{"compound": "monoclinic zirconium(IV) oxide", "system": "niobium-vacancy pair (Nb_Zr–V_O), charge 0, spin 1/2, on the O site with 4 Zr at a mean 2.21 Å, about C1 symmetry, nucleus: Nb with 6 O at 2.04 to 2.26 Å, part of the defect and with the most spin", "method": "r2SCAN on HSE06 geometries", "remark": "not checked against measurements", "⁹³Nb NQCC [MHz]": -82.1}